α-cristobalite SiO2(101) with 4.9 single silanols per nm², band of the O-H stretch of hydrogen-bonded OH bonded to Hf and Si (one mode per cell) at the reacting site before the step O-HfCl3* + iPrOH → O-HfCl2(OiPr)* + HCl (earlier: HfCl4 binds at O-H and loses Cl as HCl), 1.6 nm² cell; GGA-PBEsol (remark: not checked against measurements; rough, from few k-points); integrated IR absorption intensity per cell, summed over both in-plane polarisations 920 km/mol